First-principles data

[r2SCAN meta-GGA] monoclinic FeAlO₄ (P2₁/c), (111̄)-oriented surface: valence band maximum below the vacuum level = 7.5 eV
[r2SCAN meta-GGA] luzonite-type InGa3P4 (P-43m): bulk modulus B = 82 GPa
[the study of doping limits (r²SCAN, against HSE06's band edges)] CaAl2Si2-type BaMg₂As₂ (P3̄m1): n-type Fermi-level pinning position below the conduction band edge = -0.68 eV, VBM-referenced Fermi energy at the hole-doping limit = -0.06 eV
[the study of a defect (r²SCAN, against HSE06's band edges)] orthorhombic Lu₂Mo₃O₁₂, Cr_Lu defect: defect formation energy (DFE) with E_F at the center of the band gap, under defect-favoring growth conditions = 0.30 eV
[r2SCAN meta-GGA] TiCuIn (Cmcm): volume per atom = 16 Å³/atom
[HSE06 hybrid DFT] rhombohedral Na₂HfTeO₆ (R3̄): heat of formation = -2.1 eV atom⁻¹
[r²SCAN+rVV10] tetragonal ordered Cd₀.₈Zn₀.₂Se (I4̄m2): shear modulus = 16 GPa, Young modulus = 45 GPa
[the study of a defect (r²SCAN+rVV10, against HSE06's band edges)] monoclinic Zn₃TeSe₂ (Cc), Cᵢ defect: defect formation energy (DFE) with E_F at the center of the band gap, under defect-favoring growth conditions = 5.17 eV, formation energy of the interstitial with the Fermi level at midgap, referenced to the pure element = 5.17 eV
[r2SCAN meta-GGA] rhombohedral MnFe₃Si₄ (R3): heat of formation = -0.3 eV atom⁻¹
[HSE06 hybrid DFT] tetragonal TaNb₂O₆ (P4₂/mnm) (remark: without spin-orbit coupling): HSE06 conduction-band complexity factor = 2.1, m_e* (HSE06, lightest direction) = 0.81 m_0, HSE06 electron effective mass along the heaviest direction = 1.18 m_0, HSE06 minimum direct CB1–CB2 splitting near the CBM = 0.00 eV, assured HSE06 conduction-band complexity factor = 2.1, assured conduction-band density of states effective mass at the HSE06 level = 1.50 m_0
[r2SCAN meta-GGA] NiAl2 (I4/mmm), (213) surface, no spin: surface formation energy = 1.8 J/m2
[r2SCAN meta-GGA] tetragonal PbY₂O₂ (I4/mmm), (001)-oriented surface: surface formation energy = 1.2 J/m2
[r2SCAN meta-GGA] CaTaO2N (Pnma): volume per atom = 12 Å³/atom
[r²SCAN+rVV10] TlAs (P4/nmm), (102) surface: surface formation energy = 0.3 J/m2
[DFT (PBEsol)] tetragonal Zr₃GeO₈ (I4̄2m): bulk modulus B = 215 GPa
[rev-vdW-DF2] high-pressure monoclinic NbS₃: heat of formation = -0.9 eV atom⁻¹
[r2SCAN meta-GGA] cubic Fe₇Pt (Im3̄m): volumetric mass density = 9.84 g/cm³, energy relative to competing phases = 9 meV/atom, E_coh per atom = 4.91 eV atom⁻¹, Fermi-level density of states = 0.33 per eV per atom
[r2SCAN meta-GGA] monoclinic Zr₃PSe₃ (P2₁/m): magnetic moment = 0.0 Bohr magnetons per atom
[r2SCAN meta-GGA] rhombohedral NaYSe₂ (R3̄m): volumetric mass density = 4.37 g/cm³, energy relative to competing phases = -147 meV/atom, E_coh per atom = 4.56 eV atom⁻¹
[r2SCAN meta-GGA] orthorhombic BaAu₃Ga₂ (Cmcm): heat of formation = -0.6 eV atom⁻¹
[the study of doping limits (r²SCAN, against HSE06's band edges)] MgZnTeSe (R3m): n-type Fermi-level pinning position below the conduction band edge = 0.17 eV, VBM-referenced Fermi energy at the hole-doping limit = -0.36 eV
[r2SCAN meta-GGA] orthorhombic CoPd₂ (Immm): calculated electronic band gap = 0.0 eV
[an optimally tuned hybrid with spin-orbit coupling] monoclinic GeSeS (P2₁/c): calculated electronic band gap = 3.1 eV
[HSE06 hybrid DFT] Li2CaSiO4 (I-42m): calculated electronic band gap = 7.2 eV